Computed values

Q: What does PBEsol on HSE06 geometries give for a P vacancy (V_P) in zinc-blende gallium phosphide (charge 0, spin 1/2, about Cs symmetry, nucleus: P with 4 Ga at 2.35 to 2.37 Å, 2.35 Å from the atom with the most spin, mean of 2 alike) (remark: this charge is never the stable one; the isotropic part lacks core polarization; in a test radical the isotropic part was over 25% off the all-electron value)?
A: The ³¹P Fermi contact hyperfine constant is 74.7 MHz and the axial hyperfine parameter b of phosphorus-31 (with A∥ = a + 2b) is 11.2 MHz.